Compound, System, Method, Remark, Ionization energy [eV]
CrSBr, "free-standing 2D crystal, uniaxial strain of +2.4% in the sheet plane, transverse to the shortest primitive vector, no Poisson relaxation", MS2, -, 6.60
Sb2Te3, free-standing 2D crystal, BLYP, -, 5.00
GeSe, "free-standing 2D crystal, +1.5% equibiaxial in-plane strain", GGA-PBE, -, 5.21
W2SeTe3, free-standing 2D crystal, HSE06@PBE, doubtful, 5.00